Calculated properties

Compound; System; Method; Remark; EB(O 1s) (adsorbate-free surface E_vac = 0, calibrated to one experimental line) [eV]; O 1s CLS relative to the substrate component [eV]
α-cristobalite SiO₂(101) slab with single (Q3) silanols at a coverage of 4.9 nm⁻²; "surface O atom (bonded to H and Si, and to Al of the adsorbate; level with the adsorbate-free surface's top heavy atom) beside intact adsorbed Al(OiPr)3, adsorbed at a surface density of 0.61 × 10¹⁴ per cm²"; PBEsol ΔSCF on r²SCAN+rVV10 geometries; its lab check passed, but had no case like this; 539.71; 1.77